wurtzite GaN (P63mc), B on Ga's site next to a vacancy of Ga, charge -1, spin 1, about C1 symmetry, nucleus: Ga with 4 N at 1.92 to 1.95 Å, 3.98 Å from the atom with the most spin; PBEsol on HSE06 geometries (remark: the sign means little, as η is near 1); quadrupole coupling eQVzz/h of ⁶⁹Ga -9.83 MHz